First-principles data

Compound  Symmetry  System  Functional  Remark  Result
non-crystalline Ga-Zn oxide of metal composition Ga:Zn = 1:2  -  O atom (bonded to 4 Zn; 2.68 Å from the defect) at an O vacancy holding one H (charge -1; as H on metal; the missing O was bonded to 1 Ga and 3 Zn; nearest metals Zn at 1.3 Å, Ga at 1.7 Å, Zn at 2.0 Å, Zn at 2.1 Å and Zn at 3.2 Å)  DFT (r2SCAN)  not checked against measurements; a learned potential made the glass; it may ionize in a larger cell; metals trap two of the electrons, and in HSE06 such forms are almost never as stable as charge +1; without the cell's charged background, about 0.2 eV higher per unit of positive charge; with the core hole its sign may differ  initial-state O 1s binding energy relative to the average for oxygen in the defect-free film -0.36 eV; initial-state O 1s core-level binding energy shift relative to the same atom in the defect-free structure -0.49 eV
[Hg(C₂H₇NO)₂]2+ (solvent: water)  -  roughly seesaw, singlet, ligand bound by 2 alcohol OH and 2 amine N, protonated at coordinated alcohol O ×2; ligand, in any protonation state: ethanolamine  B3LYP-D4/C-PCM with no outer waters  -  largest harmonic vibrational wave number ν̃ 3791 cm⁻¹
nickel monoaluminide  #221  bismuth diffusing by the vacancy mechanism, Al-site substitutional–vacancy pair, vacancy also on the Al site  optB86b-vdW on r²SCAN geometries  not checked against measurements; an upper bound; activation energies built on it missed their lab check  migration barrier in all three dimensions 2.28 eV; peak energy of the highest impurity–vacancy exchange step, measured from the most strongly bound impurity–vacancy pair 1.09 eV
regular Sn-Al bond with added F near the interface of amorphous Al2O3 on SnO(001)  -  SnO side of interface 1, d = 0.7 Å  r²SCAN+rVV10  one site in one model; shallow levels aren't counted; the passivant doesn't stay bonded at the defect  stable charge from the valence band maximum to the conduction band minimum of SnO -1 e